Calculated properties

With DFT-LDA, we obtain for trigonal ordered Cd<sub>0.5</sub>Hg<sub>0.5</sub>Te (11-20) (space group #156) (4.5 Å film) a mean nearest-neighbour distance of 2.707 angstrom, a z<sub>max</sub> − z<sub>min</sub> of the slab's atomic positions of 2.777 angstrom and a shortest nearest-neighbor distance of 2.704 angstrom.

With PBE+D3, we obtain for monoclinic Bi<sub>2</sub>Sb<sub>2</sub>Se<sub>3</sub>Te<sub>3</sub> (space group #8) (remark: doubtful: it includes the strain energy of another functional's geometry) an E<sub>form</sub> of -0.24 eV per atom.

With DFT (PBEsol), we obtain for a neutral P interstitial in Ga2AlNP2 (space group Imm2) (30-atom cell) a maximum host-atom displacement of 0.981 angstrom.

Calculations on hexagonal vanadium diboride (11-20) (6.0 Å film) with MACE-MPA-0 (machine-learned potential) yield a surface energy of 3.12 J/m2.

Calculations on rhombohedral Al<sub>2</sub>InSc<sub>2</sub>N<sub>5</sub> (space group #166) with DFT (PBE) yield a theoretical max. energy gap near E<sub>F</sub> of 1.390 eV and a theoretical energy of the lowest unoccupied state relative to the highest occupied state of 1.390 eV.

Calculations on hexagonal Nb<sub>3</sub>Te<sub>4</sub> (0001) (space group #176) (7.3 Å film) with optB88-vdW yield a N(E) within ~0.2 eV of E<sub>F</sub> of 0.696 states/eV per atom.

With DFT (PBE), we obtain for rhombohedral B<sub>2</sub>AsSb (11-20) (space group #160) (5.4 Å film) a mean nearest-neighbour distance of 2.103 angstrom, a z<sub>max</sub> − z<sub>min</sub> of the slab's atomic positions of 4.191 angstrom and a shortest nearest-neighbor distance of 2.028 angstrom.

With vdW-DF-C09, we obtain for tetragonal Ni<sub>2</sub>SrGe<sub>2</sub> (100) (space group #139) (4.1 Å film) (remark: doubtful: it includes the strain energy of another functional's geometry) a surface energy of 1.40 J/m2.